formula & symmetry & method & result \\
\hline
Ge3Si & P-4m2 & r²SCAN & average Bader volume per Ge atom 22.8 Å^3; average Bader volume per Si atom 19.7 Å^3 \\
orthorhombic GaCrNb & Amm2 & r²SCAN & average Bader volume per Nb atom 16.5 Å^3; average Bader volume per Cr atom 13.1 Å^3; average Bader volume per Ga atom 15.6 Å^3 \\
Sr3Pt4In4 & Immm & r²SCAN & average Bader volume per Sr atom 18.4 Å^3; average Bader volume per Pt atom 29.9 Å^3; average Bader volume per In atom 21.3 Å^3 \\
hexagonal InRhTb & P-62m & r²SCAN & average Bader volume per Tb atom 17.3 Å^3; average Bader volume per Rh atom 24.5 Å^3; average Bader volume per In atom 21.6 Å^3 \\
TaNi2Se2S & P21/m & r2SCAN+rVV10 & average Bader volume per Ni atom 11.6 Å^3; average Bader volume per Ta atom 12.9 Å^3; average Bader volume per Se atom 26.0 Å^3; average Bader volume per S atom 23.2 Å^3 \\
orthorhombic GaZn5Ba6 & Cmmm & r²SCAN & average Bader volume per Ba atom 31.1 Å^3; average Bader volume per Zn atom 36.2 Å^3; average Bader volume per Ga atom 39.6 Å^3 \\
hexagonal Al2Ni3Y & P6/mmm & r²SCAN & average Bader volume per Y atom 15.2 Å^3; average Bader volume per Ni atom 19.2 Å^3; average Bader volume per Al atom 7.6 Å^3 \\
orthorhombic In3Co2La8 & Pmn2_1 & r²SCAN & average Bader volume per La atom 27.9 Å^3; average Bader volume per Co atom 21.2 Å^3; average Bader volume per In atom 39.0 Å^3 \\